With r²SCAN, we obtain for Ag2Ba2Ni3Pd12 (R-3m) (nonmagnetic calculation) a shear modulus of elasticity of 42 GPa and a Young's modulus of elasticity of 113 GPa.

With r2SCAN+rVV10, we obtain for CoMnS2 (Pna21) a maximum on-site magnetic moment of 4.05 Bohr magnetons, a magnetization of 0.30 T and an energy of the lowest non-ferromagnetic order relative to the ferromagnetic state of -236 meV per magnetic atom.